Simulation summary

orthorhombic Y2ZnIn (Imm2, #44)
functional: AM05
remark: doubtful: it includes the strain energy of another functional's geometry
ΔE (vs. P4/mmm phase): 100.1 meV/atom

rhombohedral AgRu (R-3m, #166)
functional: PET-OMat-S (machine-learned potential)
ΔE (vs. P4/mmm phase): -110.3 meV/atom